| Compound | Case | Method | Remark | Result |
|---|---|---|---|---|
| bare CoSi2(111), ending in a Si-Co-Si trilayer | Co atom (bonded to 3 C and N, and to Si of the surface) of intact adsorbed Co(CO)3(NO), coverage 0.91 per nm² | r2SCAN ΔSCF on r2SCAN+rVV10 geometries | its lab check passed, but had no case like this; at best metastable, as a reacted form is lower; less sure for a transition metal in a compound | core-level Co 2p3/2 binding-energy shift (relative to the substrate's own line) 1.30 eV; initial-state part of the Co 2p3/2 shift (relative to the substrate's own line) 1.27 eV; final-state (screening) part of the Co 2p3/2 shift (relative to the substrate's own line) 0.03 eV |
| bare Co(0001) | surface Co atom (bonded to 9 Co, and to Cl of the adsorbate; level with the adsorbate-free surface's top heavy atom; one of 6 alike) beside reacted MoOCl4 (split into Cl2MoO (on Co) and 2 × Cl (on Co)), coverage 1.19 per nm² | PBEsol ΔSCF on r2SCAN+rVV10 geometries | its lab check passed, but had no case like this; other products may be lower; about the mean of a spin-split line | core-level Co 2p3/2 binding-energy shift (relative to the substrate's own line) -0.21 eV |
| clean NiSi(010) slab (Miller indices referred to the Pnma cell with b shortest) | Co atom (bonded to 3 C and N, and to Si and Ni of the surface) of intact adsorbed Co(CO)3(NO), 0.89 nm⁻² coverage | RPBE ΔSCF on r2SCAN+rVV10 geometries | not checked against measurements; the thin slab distorts; the surface is metastable, as it has a lower form; partly dissociated, with a bond stretched by over 18%; a bond of the surface opens; less sure for a transition metal in a compound | core-level Co 2p3/2 binding-energy shift (relative to Co bonded to N and 3 C in gaseous Co(CO)3(NO), after adding the adsorbate-free surface's work function) -3.32 eV |
| clean Ir(111) | Co atom (in C6H5CoO; bonded to 6 C, and to 3 Ir of the surface) of the adsorbed product of the step CoCp(CO)2 → Co(C5H5)(CO)* + CO*, 0.98 nm⁻² coverage | PBEsol ΔSCF on r2SCAN+rVV10 geometries | not checked against measurements; the product may have lower forms; less sure for a transition metal in a compound | core-level Co 2p3/2 binding-energy shift (relative to Co bonded to 7 C in gaseous CoCp(CO)2, after adding the adsorbate-free surface's work function) -2.08 eV |